First-principles data

Crystal; Symmetry; System; Theory; Remark; Surface energy [J/m²]
Fe2Be intermetallic; I4/mcm; (211) face; DFT-r2SCAN; -; 2.56
half-Heusler VCoSb(111); -; -; DFT-r2SCAN; -; 1.45
Fe3Sn2 intermetallic; R-3m; (0001) face; DFT-PBEsol; -; 1.15
BiNb2O6F(110); Imma; -; DFT-r2SCAN; perhaps lowered by a distortion; 0.57
NdP5 (neodymium phosphide); P21/m; (100) face; DFT-r2SCAN; -; 0.70
Zr3Mn2Ga6; Pmmn; (011) surface; DFT-r2SCAN; -; 1.53
Y4Mg3Tl; R-3m; (10-14) surface; DFT-r2SCAN; -; 1.10
NaWO3 (sodium tungsten oxide); Pm-3m; (310) face; DFT-r2SCAN; -; 1.24
Cd2Ge2As3N; C2; (210) surface; DFT-r2SCAN; -; 0.64
Mg6ZnMnO8; P4/mmm; (201) surface; r²SCAN+U; -; 1.29
Cr2B (chromium boride); I4/mcm; (001) face, spin-paired calculation; DFT-r2SCAN; -; 3.85
FeCo8 intermetallic; I4/mmm; (110) face; DFT-r2SCAN; -; 2.44
V2CAs MAX phase(10-12); -; -; DFT-r2SCAN; -; 1.81
Li2HgSnTe4 (lithium mercury tin telluride); I-42m; (101) face; DFT-r2SCAN; -; 0.23
Li2CaI4 (lithium calcium iodide); Cmmm; (110) face; r²SCAN+rVV10; -; 0.18
D019 Sc3In(20-21); -; -; DFT-r2SCAN; -; 1.24
BaAu3Sb; Cmcm; (100) surface; DFT-r2SCAN; perhaps lowered by a distortion; 0.57
Fe4CoAl intermetallic; P4/mmm; (110) face; DFT-r2SCAN; -; 2.25
Mg2Ni7 intermetallic; C2/m; (20-1) face; DFT-PBEsol; -; 2.00
fluorite PaO2(111); -; -; DFT-r2SCAN; -; 1.10
HfTi2C (hafnium titanium carbide); Cmmm; (130) face; DFT-r2SCAN; -; 2.11
Zr5BN4(001); I4/m; -; DFT-r2SCAN; -; 1.61
realgar (As4S4); -; (001) face; r²SCAN+rVV10; perhaps lowered by a distortion; 0.21
C14 ZrFe2; P63/mmc; (10-10) surface; DFT-r2SCAN; -; 2.29